Computed values

[DD-r2SCAN] β-Si3N4 (P63/m), Al on Si's site next to C on N's site, in its lowest form at each charge (remark: the pair may not be bound; not checked against measurements): relaxation volume (charge -1, Fermi level at the valence band top) = 8.4 Å³, relaxation volume (charge -1, Fermi level at the conduction band bottom) = 6.1 Å³